DFT results

Crystal, Space group, Case, Functional, Remark, Result
KAuCl4, P21/c, "(001) surface, 6.0 Å film", PBEsol, -, IP 6.72 eV
CaNi2Ga2 intermetallic, I4/mmm, "(100) surface plane, 8.1 Å thick", rMS-RPBEl, doubtful: it includes the strain energy of another functional's geometry, surface energy per unit area 1.13 J/m2
Ba5Sb3, P63/mcm, "neutral Ba vacancy (14-fold site), 32-atom cell", vdW-DF2, -, electronic density of states near the Fermi level (within about 0.4 eV) 0.335 states/eV per atom
AgBSe2, -, "(110) film, about 8 Å thick (on the ordered crystal's own axes), with Te for the outermost Se", r²SCAN, -, E_vac − E_CBM 3.79 eV
YNi2CuGa4 intermetallic, R-3m, "(11-20) surface plane, 6.1 Å thick", r2SCAN+rVV10, -, electronic density of states near the Fermi level (within about 0.2 eV) 0.409 states/eV per atom
Ti3InN2, P63/mmc, "neutral In-on-Ti antisite (6-fold site), 48-atom cell, from the pure elements", r2SCAN+D3(BJ)+SOC, -, defect formation enthalpy ΔHf 6.69 eV
hafnium nitride Hf2N, P-3m1, "(10-10) surface plane, 11.1 Å thick", HSE06, -, electronic density of states near the Fermi level (within about 0.2 eV) 0.646 states/eV per atom
La4Au3Pb, Pmm2, -, PBEsol, -, electronic density of states near the Fermi level (within about 0.4 eV) 0.999 states/eV per atom
K2NaBP2, C2/m, "Sr substituting for K (6-fold site), 1 in 12", r²SCAN, -, lattice constant a 12.48 Å; lattice parameter b 4.958 Å; c-axis lattice parameter 12.08 Å; mean distance between the dopant and its 6 nearest neighbours 3.130 Å; atomic volume change ΔΩ/Ω0 -1.473 %
sodium cadmium titanium oxide Na2CdTiO4, I-4, "(100) surface plane, 10.2 Å thick", LDA, -, E_vac − E_CBM 3.98 eV
V2Ir3Al intermetallic, P4/mmm, "In on the Al site (In_{Al}), 1 out of 4", r2SCAN+SOC, -, electronic density of states near the Fermi level (within about 0.4 eV) 0.795 states/eV per atom
nickel boride Ni2B, I4/mcm, "Sc on the Ni site (Sc_{Ni}), 1 out of 16", HSE06, -, electronic density of states near the Fermi level (within about 0.4 eV) 0.332 states/eV per atom
tantalum carbide Ta2C, P-31m, "(10-10) surface plane, 17.1 Å thick", HSE06, -, electronic density of states near the Fermi level (within about 0.2 eV) 0.358 states/eV per atom
hafnium nickel carbide Hf2NiC, Cmcm, "(110) surface plane, 16.4 Å thick", r²SCAN, -, mean nearest-neighbour (NN) spacing 2.276 Å; height difference between the highest and lowest nuclei in the film 15.88 Å; min. internuclear distance 2.076 Å
indium chromium gallium fluoride InCrGaF6, C2, "neutral interstitial F (F_{i}), 27 atoms/cell", LDA+U, -, total magnetic moment per cell 11 Bohr magnetons; maximum local spin moment 3.767 Bohr magnetons
PtCuAl intermetallic, P-3m1, -, EV93, -, electronic density of states near the Fermi level (within about 0.4 eV) 0.340 states/eV per atom